compound, space group, system, functional, remark, result
polar orthorhombic HfO₂, No. 29, "O interstitial, net spin moment: 1 μB for charge +1, 0 μB for charge 0", DFT-r2SCAN, "one charge is never the lowest (negative U); from an extrapolated curve; such barriers missed their lab check, and real ones can be far lower", "ΔE_b for hole capture, q = 0 (classical, from potential energy curves along the configuration coordinate) 0.14 eV; nonradiative hole capture barrier in the Marcus approximation, charge state 0 before capture 0.16 eV"
Si₂N₂O, No. 36, "Ni replacing Si, net spin moment: 5 μB for charge +1, 4 μB for charge 0", DD-r2SCAN, "the spin is unsure; from an extrapolated curve; such barriers missed their lab check, and real ones can be far lower", "ΔE_b for hole capture, q = 0 (classical, from potential energy curves along the configuration coordinate) 0.05 eV"
anatase TiO₂, No. 141, "Cu replacing Ti, net spin moment: 2 μB for charge -1, 1 μB for charge -2", DD-r2SCAN, "the carrier changes its orbital on the way; from an extrapolated curve; such barriers missed their lab check, and real ones can be far lower", "height of the crossing point above the initial-state minimum in the configuration coordinate diagram, electron capture at q = -1 0.27 eV"
alpha-Al₂O₃, -, "complex of Si replacing Al and the H interstitial, M_tot = 1 μ_B at q = +1, M_tot = 0 μ_B at q = 0, metastable state at q = 0", DFT-r2SCAN, "one charge is never the lowest (negative U); such barriers missed their lab check, and real ones can be far lower", "height of the crossing point above the initial-state minimum in the configuration coordinate diagram, electron capture at q = +1 0.17 eV; electron capture barrier from Marcus theory (initial charge state +1) 0.12 eV; nonradiative hole capture barrier in the Marcus approximation, charge state 0 before capture 0.21 eV"
monoclinic Ga₂O₃, -, "Pb replacing Ga, gallium site having 6 oxygen neighbours, mean distance 2.00 Å, excess of spin-up over spin-down worth 1 μB at charge 0 and 0 μB at charge -1", DFT-r2SCAN, "one charge is never the lowest (negative U); such barriers missed their lab check, and real ones can be far lower", "height of the crossing point above the initial-state minimum in the configuration coordinate diagram, electron capture at q = 0 0.04 eV; electron capture barrier from Marcus theory (initial charge state 0) 0.04 eV"
diamond cubic Si, No. 227, "substitutional Cd, net spin moment: 1 μB for charge -1, 0 μB for charge -2", HISS, "from an extrapolated curve; such barriers missed their lab check, and real ones can be far lower", "ΔE_b for hole capture, q = -2 (classical, from potential energy curves along the configuration coordinate) 1.77 eV"
hexagonal La2O3, P-3m1, "vanadium (V, which isn't a vacancy) on La's site, net spin 1 μB at charge +1 and 2 μB at charge 0", DD-r2SCAN, "the host also self-traps holes; from an extrapolated curve; such barriers missed their lab check, and real ones can be far lower", "ΔE_b for hole capture, q = 0 (classical, from potential energy curves along the configuration coordinate) 0.58 eV"
α-quartz GeO₂, -, "H interstitial, net spin moment: 0 μB for charge +1, 1 μB for charge 0", DFT-r2SCAN, "one charge is never the lowest (negative U); from an extrapolated curve; such barriers missed their lab check, and real ones can be far lower", "height of the crossing point above the initial-state minimum in the configuration coordinate diagram, electron capture at q = +1 0.48 eV; electron capture barrier from Marcus theory (initial charge state +1) 0.48 eV; nonradiative hole capture barrier in the Marcus approximation, charge state 0 before capture 0.55 eV"
cassiterite (SnO₂), -, "Re replacing Sn, net spin moment: 2 μB for charge +1, 3 μB for charge 0", HISS, "from an extrapolated curve; such barriers missed their lab check, and real ones can be far lower", "ΔE_b for hole capture, q = 0 (classical, from potential energy curves along the configuration coordinate) 0.98 eV"
rhombohedral perovskite AlLaO₃, -, "Sb replacing Al, net spin moment: 0 μB for charge +2, 1 μB for charge +1", DFT-HSE06, "one charge is never the lowest (negative U); from an extrapolated curve; such barriers missed their lab check, and real ones can be far lower", "height of the crossing point above the initial-state minimum in the configuration coordinate diagram, electron capture at q = +2 0.19 eV; electron capture barrier from Marcus theory (initial charge state +2) 0.18 eV; nonradiative hole capture barrier in the Marcus approximation, charge state +1 before capture 1.61 eV"
monoclinic ZrO2, P21/c, "interstitial N, net spin 0 μB at charge -1 and 1 μB at charge -2", HISS, "a lower electronic state was found; one charge is never the lowest (negative U); one vibration describes it poorly; the carrier changes its orbital on the way; from an extrapolated curve; such barriers missed their lab check, and real ones can be far lower", "height of the crossing point above the initial-state minimum in the configuration coordinate diagram, electron capture at q = -1 0.95 eV; electron capture barrier from Marcus theory (initial charge state -1) 0.48 eV"
4H-SiC, -, "complex of Mg replacing Si and a Si-on-C antisite, C k site and Si k site, total magnetization 1 μB at defect charge +1 and 0 μB at 0, relaxed to a metastable local minimum at charge +1", HISS, "one charge is never the lowest (negative U); from an extrapolated curve; such barriers missed their lab check, and real ones can be far lower", "ΔE_b for hole capture, q = 0 (classical, from potential energy curves along the configuration coordinate) 0.21 eV"
HfZrO4, Pc, "La on Zr's site next to a vacancy of O, on the O site with 1 Hf + 2 Zr neighbours at a mean 2.11 Å, net spin 1 μB at charge 0 and 0 μB at charge -1", HISS, "such barriers missed their lab check, and real ones can be far lower", "height of the crossing point above the initial-state minimum in the configuration coordinate diagram, electron capture at q = 0 0.05 eV; electron capture barrier from Marcus theory (initial charge state 0) 0.04 eV"
β-Si₃N₄, -, "complex of Mg replacing Si and a Si-on-N antisite, nitrogen site having 3 silicon neighbours, mean distance 1.74 Å, excess of spin-up over spin-down worth 1 μB at charge -2 and 0 μB at charge -3", DFT-r2SCAN, "the pair isn't bound at some charges; such barriers missed their lab check, and real ones can be far lower", "height of the crossing point above the initial-state minimum in the configuration coordinate diagram, electron capture at q = -2 0.01 eV; electron capture barrier from Marcus theory (initial charge state -2) 0.01 eV; nonradiative hole capture barrier in the Marcus approximation, charge state -3 before capture 1.53 eV"
MgO, No. 225, "H interstitial, net spin moment: 1 μB for charge 0, 0 μB for charge -1", DFT-HSE06, "one charge is never the lowest (negative U); such barriers missed their lab check, and real ones can be far lower", "height of the crossing point above the initial-state minimum in the configuration coordinate diagram, electron capture at q = 0 0.02 eV; electron capture barrier from Marcus theory (initial charge state 0) 0.03 eV; ΔE_b for hole capture, q = -1 (classical, from potential energy curves along the configuration coordinate) 1.09 eV; nonradiative hole capture barrier in the Marcus approximation, charge state -1 before capture 0.64 eV"
wurtzite AlN, P63mc, "C on N's site next to a vacancy of Al, net spin 0 μB at charge -2 and 1 μB at charge -3, in a metastable form at charge -2", DFT-HSE06, "the pair isn't bound at some charges; such barriers missed their lab check, and real ones can be far lower", "height of the crossing point above the initial-state minimum in the configuration coordinate diagram, electron capture at q = -2 1.34 eV; electron capture barrier from Marcus theory (initial charge state -2) 1.36 eV; nonradiative hole capture barrier in the Marcus approximation, charge state -3 before capture 2.39 eV"